Computed values

Q: What does r2SCAN meta-GGA give for indium nitride (InN) (space group P63mc, no. 186) (wurtzite structure, in tension along [10-10], other stresses relaxed)?
A: The separation of the indium–nitrogen neighbours most extended by the load at 12.5% applied tensile strain is 2.261 Å, the separation of the indium–nitrogen neighbours most extended by the load at 15% applied tensile strain is 2.293 Å, the separation of the indium–nitrogen neighbours most extended by the load at 16.2% applied tensile strain is 2.303 Å, the separation of the indium–nitrogen neighbours most extended by the load at 16.9% applied tensile strain is 2.309 Å and the separation of the indium–nitrogen neighbours most extended by the load at 17.2% applied tensile strain is 2.306 Å.